First-principles data

Compound & Case & Method & Remark & Gibbs energy barrier at 80 °C (largest rise from the reactants or any minimum reached first) [kJ/mol] & Log10 of the Eyring rate per bond in s⁻¹ (80 °C, 1 mol/L of etchant) \\
\hline
aqueous cleavage of the Ge-Ge bond of Ge(OH)2-Ge on an edge of a ten-atom cage cut from germanium and capped with H, as on a (100) face (a cluster model of germanium) by F⁻ & with 3 extra explicit water molecules and 1 M etchant, via an associative route & ωB97M-V/SMD//B3LYP-D4 & this method missed its lab check; the change with temperature is unreliable; ωB97M-V's barriers for Ge and SiGe are far above those from measured etch rates & 134.7 & -7.1 \\
aqueous reaction Si(OH)3-NHSiH3 + OH⁻ (Si–N scission, SiN_x cluster model) & with 4 extra explicit water molecules and 1 M etchant, via an associative route & ωB97M-V/SMD//B3LYP-D4 & this method missed its lab check; the change with temperature is unreliable; ωB97M-V's Si-N barriers are far below those from measured etch rates & 64.1 & 3.4 \\